Simulation summary

HfTaSi2 in Pmm2 (at 2.5 GPa) was studied in PBE, where its density of states within about 0.4 eV of the Fermi level equals 0.462 states/eV per atom.